Calculations on Rh(CH2CHCH2)3* → Rh(CH2CHCH2)2* + CH2CHCH2* on CO/Rh(111) (CO precoverage = 7.6 nm⁻²) (surface cell area 1.57 nm²) with rev-vdW-DF2 (remark: this method missed its lab check on clean surfaces' barriers; an adsorbed state may be short-lived; the path may rise further; only an estimate, as no saddle converged) yield an energy barrier for the surface reaction from the adsorbed initial state of 0.35 eV.
Calculations on a C atom (bonded to H and 2 C, and to Ru of the surface; one of 4 alike) of intact adsorbed MgCp2 on clean RuAl(110) surface (areal coverage of 1.00 per square nanometer) with PBEsol ΔSCF on r2SCAN+rVV10 geometries (remark: not checked against measurements; partly dissociated, with a bond stretched by over 18%; at best metastable, as a reacted form is lower) yield a core-level C 1s binding-energy shift (relative to C bonded to H, 2 C and Mg in gaseous MgCp2, after adding the adsorbate-free surface's work function) of -1.22 eV.
Calculations on Ta migration along the Ti-terminated Ir(111)/TiN(111) coincidence interface (16:13 coincidence cell, rotation angle 13.9°, TiN strained by 0.8% and 0.8%) with GGA-PBEsol (remark: the same calculation in r2SCAN missed its lab check; an idealized interface; metastable, as the host can rebuild around the defect) yield a diffusion activation energy along [-101], including any defect formation of 4.14 eV, a diffusion activation energy along [1-21], including any defect formation of 4.14 eV, an activation energy in the easiest direction minus the bulk value of -0.59 eV and a minimum Qgb plus segregation energy, relative to lattice diffusion of -0.45 eV.
Calculations on N interstitial at a threading edge dislocation in SiC (P6_3mc, No. 186) (4H form, slip vector 1/3⟨11-20⟩ on (1-100), line sense along [0001], best core structure found by energy, defect repeat distance along the line 10.1 Å) with r²SCAN (remark: this method missed its lab check in Si; the clean core has a lower form, which was corrected for; may not be converged with the cell's size; a better reconstructed core would probably bind less) yield an Eb to the dislocation (Eb > 0 attractive), EF − E_VBM = 0.69 eV of 7.10 eV and an Eb to the dislocation (Eb > 0 attractive), EF − E_VBM = 1.38 eV of 7.10 eV.
Calculations on vanadium replacing W in WSi2 (I4/mmm, No. 139) (element-rich limits at μi = μi(pure element) or where a vacancy formation energy reaches zero, other compounds neglected) with RPBE on r2SCAN geometries (remark: not checked against measurements; may not be converged with the cell's size) yield a V impurity formation energy in the W-rich limit, referenced to bulk V of -0.47 eV and a V impurity formation energy in the Si-rich limit, referenced to bulk V of -1.38 eV.
With rev-vdW-DF2, we obtain for the reaction AlClF2* → AlClF* + F* on Al-terminated D023-ZrAl3(110) (remark: this method missed its lab check) an energy barrier for the surface reaction from the adsorbed initial state of 0.51 eV and an apparent activation barrier, referenced to the gas-phase reactant of -1.82 eV.
With optB88-vdW//rev-vdW-DF2, we obtain for the reaction Si2Cl6* → 2 SiCl3* on Si-terminated tetragonal MoSi2(112) precovered with 19.4 Mo per nm² (1.24 nm² cell) (remark: the same calculation in rev-vdW-DF2 missed its lab check on clean surfaces' barriers; only an estimate, as no saddle converged; a reactant or product has no intact minimum) an apparent activation barrier, referenced to the gas-phase reactant of -1.40 eV.
Calculations on a bilayer of GaSe-type GaInTe2 (Te-Ga-In-Te from the bottom) on GaSe-type GaInTe2 (Te-In-Ga-Te from the bottom) midway between AbbA BaaB and AbbA CbbC stacking (stacking order: bottom → top, anions: uppercase) with LDA (remark: not checked against measurements) yield a ΔE relative to AbbA BaaB stacking of 20.78 meV per unit cell and an interlayer separation measured between the facing planes of atoms of 3.372 Å.
Calculations on the reaction CN* → C* + N* on Ru/Si-terminated CsCl-type RuSi(110) precovered with 14.4 Si per nm² (surface cell area 0.97 nm²) with RPBE//rev-vdW-DF2 (remark: the surface itself rearranges; an adsorbed state may be short-lived; only an estimate, as no saddle converged) yield an energy barrier for the surface reaction from the adsorbed initial state of 2.00 eV.
Calculations on an O atom (bonded to 2 In and 1 Ga; 2.94 Å from the defect) at an O vacancy holding one H (charge +1; as H on metal; the missing O was bonded to 2 In and 2 Ga; nearest metals Ga at 1.9 Å, Ga at 2.4 Å, In at 2.4 Å, In at 2.8 Å and In at 3.4 Å) in amorphous In-Ga-Zn oxide (In:Ga:Zn = 2:3:1) with r²SCAN (remark: not checked against measurements; a learned potential made the glass; without the cell's charged background, about 0.2 eV higher per unit of positive charge; with the core hole its sign may differ) yield an O 1s binding energy shift in the initial-state approximation, relative to the O mean in the pristine film of 0.29 eV and an O 1s binding energy shift without final-state effects, relative to the same atom in the absence of the defect of -0.02 eV.
Calculations on the reaction O-H* + O-Ga(OH)2* → (O)2Ga(OH)* + H2O (condensation; following O-H* + GaMe3 → O-GaMe2* + CH4 and then O-GaMe2* + H2O → O-GaMe(OH)* + CH4 and then O-GaMe(OH)* + H2O → O-Ga(OH)2* + CH4; the grafted Ga is bonded to one O and one OH of the surface) on amorphous SiO2 with 4.1 OH per nm² (1.45 nm² cell) with r2SCAN+rVV10 (remark: one patch of a glass that a learned potential made) yield a top of the slab's occupied states referenced to vacuum after the step once any gaseous product has left of -8.04 eV, a vacuum-referenced LUMO level of the slab after the step and desorption of any gaseous product of -2.21 eV and a change in slab dipole per cell along the outward normal from before to after the step, once any volatile product has left of -0.25 e Å.
Calculations on Ti on Zr's site next to interstitial O in monoclinic ZrO2 (P21/c) (charge +1, spin 1/2, about C1 symmetry, nucleus: O with 2 Zr at 2.06 to 2.08 Å and 1 Ti at 2.10 Å, 3.2 Å from the atom with the most spin) with DD-PBE0 on HSE06 geometries (remark: the sign means little, as η is near 1) yield a CQ(¹⁷O) of -1.70 MHz.